When an O vacancy near the a-Al2O3/c-In2O3(001) (bixbyite) interface (0.1 Å into the bixbyite In2O3 from interface 2, at a site bonded to 1 Al + 2 In) is calculated with HSE (remark: one site in one model; one charge is only metastable; this method missed its lab check), the +2/0 CTL referenced to the VBM of amorphous Al2O3 is 2.31 eV and the depth of the (+2/0) defect level below the conduction band edge of amorphous Al2O3 is 3.13 eV. When an O atom (bonded to 1 In and 3 Zn; 3.71 Å from the defect) at interstitial H (charge -1; as H on metal; nearest metals Zn at 1.9 Å, In at 1.9 Å, Zn at 2.1 Å, Zn at 2.2 Å and In at 3.4 Å) in a-In–Ga–Zn–O with cation ratio In:Ga:Zn = 2:1:3 is calculated with r²SCAN (remark: not checked against measurements; a learned potential made the glass; usually not the lowest form at this charge; includes a lasting rearrangement of the glass; without the cell's charged background, about 0.2 eV higher per unit of positive charge; with the core hole its sign may differ), the O 1s binding energy shift in the initial-state approximation, relative to the O mean in the pristine film is -0.08 eV and the initial-state oxygen 1s core-electron binding energy minus that of the same atom without the defect is -0.23 eV. When gaseous GaF3(NCMe) (name: (acetonitrile)trifluorogallium) is calculated with binary-encounter-Bethe (BEB) theory on G0W0 levels//ωB97X-D3(BJ) (remark: not checked against measurements), the ionization rate constant K_iz for Maxwellian electrons at T_e = 2 eV is 5.5e-17 m³/s, the ionization rate constant K_iz for Maxwellian electrons at T_e = 3 eV is 8e-16 m³/s, the ionization rate constant K_iz for Maxwellian electrons at T_e = 5 eV is 8.1e-15 m³/s and the ionization rate constant K_iz for Maxwellian electrons at T_e = 10 eV is 5.8e-14 m³/s. We ran rev-vdW-DF2 on acetylacetonate deligation of adsorbed Al(acac)(CH3)2 to Al(CH3)2* + acac* on the Co(0001) surface (acac: acetylacetonate) (remark: this method missed its lab check; a lower path, on which other bonds change too, may exist; only an estimate, as no saddle converged; further bonds break past the saddle) and found that its activation barrier relative to the adsorbed reactant is 1.18 eV and its TS energy vs. gas-phase reactant is -0.10 eV.